[ωB97M-V/SMD//B3LYP-D4 with no outer waters] dication [Co(C2H7O7P2)(H2O)4]²⁺ in water, octahedral, singlet, ligand bound by 2 phosphoryl O, protonated at alcohol O and phosphoryl O ×3; ligand, in any protonation state: 1-hydroxyethane-1,1-diphosphonate: lowest cobalt–phosphoryl O Wiberg bond order = 0.36, max WBI(Co–O_phosphoryl) to the ligand = 0.42, smallest Co–O(water) Wiberg bond index (WBI) = 0.32, largest Co–water Wiberg bond order = 0.36